First-principles data

Q: What does DFT (PBE) give for Li3CuO4 (Cmcm)?
A: The E_f is -1.23 eV/atom.

Task: estimate the DFT (PBE) result for half-Heusler HfIrSb (F-43m).
Answer: magnetic moment 0.00 Bohr magnetons per atom

Experiment gives ScYS3 (orthorhombic, Pna21) a density of 3.63 g/cm³ (single crystal, X-ray density).
Task: estimate the r2SCAN meta-GGA result for ScYS3 (Pnma).
Answer: mass per unit volume 3.59 g/cm^3 and atomization energy per atom 5.70 eV/atom

Task: estimate the r2SCAN meta-GGA result for AlSrSi (P6_3/mmc).
Answer: mass per unit volume 3.16 g/cm^3, energy relative to competing phases 9 meV/atom, atomization energy per atom 3.81 eV/atom and density of states at the Fermi level 0.38 per eV per atom

When HgWO4 (C2/c) is measured, the formation enthalpy is -937 kJ/mol, or -1.62 eV/atom (298 K).
Q: What does r2SCANh give for mercuric tungstate (C2/c)?
A: The E_f is -1.68 eV/atom.

Q: What does DFT (PBE) give for GaNiMg2 (F-43m)?
A: The volume is 15.7 A^3/atom.

Q: What does r2SCAN meta-GGA give for Rh5Co3 (P4/mmm)?
A: The maximum on-site magnetic moment is 2.29 μB, the saturation magnetisation μ_0M_s is 1.01 T, the absolute DOS spin polarization at E_F is 29 % and the energy advantage of parallel spin alignment over the best alternative arrangement is 40 meV per magnetic atom.

Q: What does r2SCAN+rVV10 fit to orders give for Fe2RbTe3 (Cmcm) (transition: Néel)?
A: The Curie-Weiss temperature from energy mapping is -1338 K, the spin-wave bandwidth from exchange constants fitted to magnetic orderings is 291 meV and the magnon velocity from energy mapping is 101.5 km/s.

Measurements on LiMnCrF6 (phase not stated) find a saturation moment per atom of 0.456 μB (4.2 K).
Q: What does r2SCAN meta-GGA give for LiMnCrF6 (R3)?
A: The maximum on-site magnetic moment is 4.20 μB, the saturation magnetisation μ_0M_s is 0.21 T and the energy advantage of parallel spin alignment over the best alternative arrangement is -20 meV per magnetic atom.

Task: estimate the PBEsol+DMFT at 600 K result for TlCoCl3 (P63/mmc) (double counting: following, kelvin: 600).
Answer: share of the density of states projected onto magnetic ions at the poorer edge of that gap 91 %

Q: What does r2SCAN meta-GGA give for RuTiSi (Ima2)?
A: The mass per unit volume is 6.95 g/cm^3, the energy relative to competing phases is -14 meV/atom, the atomization energy per atom is 6.14 eV/atom and the density of states at the Fermi level is 0.31 per eV per atom.

Task: estimate the r2SCAN meta-GGA result for Co2FeAs (Fm-3m).
Answer: E_f -0.03 eV/atom

Task: estimate the r2SCAN+U+rVV10 result for MnCsF4 (R-3).
Answer: mass per unit volume 4.11 g/cm^3

Task: estimate the r2SCAN meta-GGA result for TiZrPr2As2 (P-4m2).
Answer: volume 23.3 A^3/atom

Q: What does r2SCANh give for calcium hafnium oxide (Imma)?
A: The calculated lowest direct bandgap is 5.49 eV, the mass per unit volume is 6.91 g/cm^3 and the energy relative to competing phases is 26 meV/atom.

Task: estimate the r2SCAN+rVV10 result for Ta3SI7 (P6_3mc).
Answer: E_f -0.66 eV/atom

Task: estimate the DFT (PBEsol) result for ScTiGe (Pnma) (remark: the magnetic order is undecided).
Answer: magnetic moment 0.31 Bohr magnetons per atom

Q: What does r2SCAN+U give for Ni2Ga2O5 (C2/m)?
A: The E_f is -1.75 eV/atom.

Q: What does r2SCAN+rVV10 give for SCOC (I4/mmm)?
A: The mass per unit volume is 4.68 g/cm^3, the energy relative to competing phases is -28 meV/atom and the atomization energy per atom is 4.79 eV/atom.

Q: What does HSE06 hybrid DFT give for CaBa2F6 (Fm-3m)?
A: The E_f is -3.75 eV/atom.

Q: What does r2SCAN meta-GGA give for AuLuGe (Pnma)?
A: The E_f is -0.79 eV/atom.

Q: What does r2SCAN meta-GGA give for HgRb2Cl4 (I4/mmm)?
A: The volume is 32.8 A^3/atom.

Task: estimate the DFT (PBE) result for V2SiO4 (Fd-3m).
Answer: magnetic moment 0.00 Bohr magnetons per atom

Q: What does r2SCAN meta-GGA give for Bi4InMgBa2 (Cm)?
A: The magnetic moment is 0.00 Bohr magnetons per atom.